Within rev-vdW-DF2//r2SCAN+rVV10, AlMe3 adsorbed on bare β-Si3N4(10-10) (coverage 0.76 per nm², reacted: split into AlCH3 (on N) and 2 × CH3 (on Si), 2 Al-C bonds opened) (remark: not checked against measurements) is found to have a reactive adsorption energy (against half a free Al2Me6 molecule) of -7.41 eV.